Simulation summary

[TASK] Ga vacancy (V_Ga) near the interface of an a-Al₂O₃ film on a-InGaZnO₄, at a depth of 2.2 Å in amorphous InGaZnO₄ from interface 1 (remark: one site in one model; shallow levels aren't counted; includes a wider rearrangement of the stack): stable charge with the Fermi level at the VBM of amorphous InGaZnO4 = 1 e, stable charge with the Fermi level at the CBM of amorphous InGaZnO4 = -3 e